Simulation summary

monoclinic In2Ga2S3Se3 [C2], neutral In-on-Ga antisite (In_{Ga}), pure-element reservoirs, 30-atom supercell; r²SCAN+D4 (remark: doubtful: it includes the strain energy of another functional's geometry); E_f: -0.32 eV
cubic TiPdCuIn [F-43m], neutral Ti-on-Cu antisite (Ti_{Cu}), pure-element reservoirs, 32-atom supercell; HSE06 (remark: doubtful: it includes the strain energy of another functional's geometry); E_f: 0.47 eV
hexagonal Rb2KAs [P6_3/mmc], neutral As-site vacancy (V_{As}), pure-element reservoirs, 32-atom supercell; r²SCAN+SOC (remark: doubtful: it includes the strain energy of another functional's geometry); E_f: 2.95 eV
cubic ThPdPb [F-43m], neutral Th-site vacancy (V_{Th}), pure-element reservoirs, 24-atom supercell; optB88-vdW (remark: doubtful); E_f: 4.21 eV
hexagonal Hf3GaN2 [P6_3/mmc], neutral C interstitial (C_{i}), pure-element reservoirs, 48-atom supercell; r²SCAN+SOC (remark: doubtful: it includes the strain energy of another functional's geometry); E_f: 2.06 eV
triclinic Ga8Te2Se3S3 [P1], neutral Te-site vacancy (V_{Te}) (site 2 of 2), pure-element reservoirs, 32-atom supercell; rMS-RPBEl (remark: doubtful: it includes the strain energy of another functional's geometry); E_f: 1.30 eV
Hg5ZnSeTe5 [P1], neutral Zn interstitial, 36-atom cell, from the pure elements; r²SCAN+rVV10 (remark: doubtful); E_f: 1.32 eV
CaY3Pt8 [P3m1], neutral Y vacancy (next to 12 Pt and 4 Y), 36-atom cell, from the pure elements; r²SCAN; E_f: 2.29 eV
rhombohedral Zr2S3 [R-3], neutral Zr-site vacancy (V_{Zr}) (site 1 of 3), 40-atom supercell, Zr-rich conditions; HSE06 (remark: doubtful: it includes the strain energy of another functional's geometry); E_f: 2.00 eV
trigonal Ta7NbN4 [P3m1], neutral Ta-site vacancy (V_{Ta}) (site 1 of 7), pure-element reservoirs, 48-atom supercell; HSE06 (remark: doubtful: it includes the strain energy of another functional's geometry); E_f: 2.60 eV
Ge6STe5 [P1], neutral Li interstitial, 24-atom cell, from the pure elements; rev-vdW-DF2 (remark: doubtful: it includes the strain energy of another functional's geometry); E_f: -0.07 eV
orthorhombic KMgAgSe2 [Cmme], neutral K-on-Ag antisite (K_{Ag}), pure-element reservoirs, 30-atom supercell; HSE06 (remark: doubtful: it includes the strain energy of another functional's geometry); E_f: -0.83 eV